DFT results

[r²SCAN] La3Au4Si4 (space group Immm): E_f = -0.74 eV/atom